Calculations on hydrogen at an interstitial site paired with a beryllium atom occupying an aluminum lattice site in AlN (charge -1, spin 1/2, about Cs symmetry, nucleus: Al with 4 N at 1.87 to 1.90 Å, 4.0 Å from the atom with the most spin) with HSE06 (remark: this charge is never the stable one; the isotropic part lacks core polarization) yield a ²⁷Al principal hyperfine constant A_ii (smallest in magnitude) of 21.3 MHz, an intermediate-magnitude principal value of the ²⁷Al hyperfine tensor of 21.4 MHz and a principal ²⁷Al hyperfine coupling of largest magnitude of 28.4 MHz.